{"compound": "BiPb4SbBr2", "space_group": "P2/m, No. 10", "method": "PET-OMat-S (machine-learned potential)", "E_form [eV/atom]": -0.37}
{"compound": "Sn3MoS4Se4", "space_group": "Pm, No. 6", "method": "SCAN+rVV10", "remark": "doubtful: it includes the strain energy of another functional's geometry", "E_form [eV/atom]": -0.40}
{"compound": "carbon diselenide", "space_group": "Cmce, No. 64", "method": "PET-OMat-S (machine-learned potential)", "remark": "doubtful: it includes the strain energy of another functional's geometry", "E_form [eV/atom]": 0.66}
{"compound": "InNiSb", "space_group": "F-43m", "method": "RPA@r2SCAN", "E_form [eV/atom]": -0.19}